[PBEsol] Os2Ir in C2/m: volume = 14.0 Å³ per atom
[PET-OMat-S (machine-learned potential)] V4Mn in I4/m: volume = 12.8 Å³ per atom
[SevenNet-0 (machine-learned potential)] Zr8Co2N in C2/m, [010] axis strained uniaxially by -2.4%: volume = 18.9 Å³ per atom
[r2SCAN+D3(BJ)] LuScH2Br4 in P-62m: volume = 20.1 Å³ per atom